First-principles data

* Rb2Li2ZrS4 (space group C2): PBEsol formation enthalpy -1.28 eV atom⁻¹
* Mn4CuAgGa2 (space group Pm): HSE06 (remark: doubtful: the run may have ended in a false, metastable or unconverged electronic or spin state) formation enthalpy 1.05 eV atom⁻¹
* Ba2LaNbO6 (space group C2/m): PBEsol formation enthalpy -3.15 eV atom⁻¹
* Ni3Co2 (space group C2/c): r²SCAN formation enthalpy 0.00 eV atom⁻¹